Calculated properties

With G0W0 with spin-orbit coupling, we obtain for CsNaSb2Se4 [P2/c] a calculated band gap of 2.1 eV.

Calculations on MgNiN [No. 131] with a learned potential, quasi-harmonic to first order, on a structure that the potential relaxed and DFT didn't yield a linear thermal expansion coefficient α$_{c}$ at 300 K calculated with a machine learning interatomic potential of 17.0 ppm/°C.

In experiments on CuSbS2 (Pnma), the density is 5.01 g/cm³ (chalcostibite, calculated from X-ray cell). With r2SCAN+D4, we obtain for chalcostibite copper antimony disulfide a calculated density of 5.03 g/cm3 and an energy relative to the most stable decomposition products of 3 meV per atom.

With r2SCAN meta-GGA, we obtain for ThWB4 [Cmmm] a mean atomic volume of 11 Å3/atom.